Computed values

Experimentally, unstrained RhSn2 (C16, I4/mcm) has a band gap of 0 eV (a metal, no gap). RhSn2 (Cmce) (+1% biaxial strain in the (010) plane) was studied in TM, where its calculated energy band gap equals 0.00 eV.

Within HSE06, Al2GaP3 (Cc) (+2% [100] uniaxial strain) is found to have a calculated energy band gap of 2.21 eV.